Computed values

* orthorhombic SnPbO3 (Ima2): r2SCAN density 9.12 g/cc, energy of cohesion 4.49 eV/atom; vs experiment: SnPbO3 (phase not stated): density 8.1 g/cm³
* Sr5Co16Si8 (Cmmm): r2SCAN density 4.86 g/cc, energy relative to competing phases 46 meV per atom, energy of cohesion 4.48 eV/atom, density of states at the Fermi energy 0.37 per eV per atom
* GaVO4 (I-4): r2SCAN density 2.63 g/cc, energy of cohesion 5.44 eV/atom
* rhombohedral MgBaO2 (R-3m): r2SCAN density 5.46 g/cc, energy relative to competing phases 362 meV per atom, energy of cohesion 4.86 eV/atom
* LiFeIr2 (Fm-3m): r2SCAN density 14.76 g/cc, energy relative to competing phases 77 meV per atom, energy of cohesion 5.27 eV/atom, density of states at the Fermi energy 0.46 per eV per atom
* Mn13Ge2 (P-1): r2SCAN density 6.43 g/cc, energy relative to competing phases 51 meV per atom, energy of cohesion 3.35 eV/atom, density of states at the Fermi energy 0.52 per eV per atom
* tetragonal Cu2SrSi2 (I4/mmm): r2SCAN density 5.22 g/cc, energy relative to competing phases 16 meV per atom, energy of cohesion 4.16 eV/atom, density of states at the Fermi energy 0.31 per eV per atom
* monoclinic Ta3La3N8 (P21/c): r2SCAN density 9.03 g/cc, energy of cohesion 6.87 eV/atom
* rhombohedral TiIn2ZnO6 (R3): r2SCAN density 6.33 g/cc, energy relative to competing phases 65 meV per atom, energy of cohesion 4.99 eV/atom
* trigonal Zr7Te12 (P3m1): r2SCAN density 6.24 g/cc, energy relative to competing phases 29 meV per atom, energy of cohesion 4.57 eV/atom, density of states at the Fermi energy 0.44 per eV per atom
* SrNb2Se4 (P21/m): r2SCAN+rVV10 density 5.72 g/cc, energy relative to competing phases 85 meV per atom, energy of cohesion 5.10 eV/atom, density of states at the Fermi energy 0.21 per eV per atom
* tetragonal FeBaO2 (P42/mmc): r2SCAN+U density 5.88 g/cc
* LiTcP (P4/nmm): r2SCAN density 4.92 g/cc, energy relative to competing phases 104 meV per atom, energy of cohesion 4.31 eV/atom, density of states at the Fermi energy 0.55 per eV per atom
* monoclinic InBe2Hg2CuTe6 (C2): r2SCAN+rVV10 density 6.64 g/cc, energy relative to competing phases 14 meV per atom, energy of cohesion 2.89 eV/atom
* triclinic (C6H8ON5)(NO3) (P-1): r2SCAN+rVV10 density 1.79 g/cc, energy relative to competing phases 275 meV per atom, energy of cohesion 4.68 eV/atom
* monoclinic BiSn2Ir3VTaZr (Cm): r2SCAN density 12.29 g/cc, energy of cohesion 5.95 eV/atom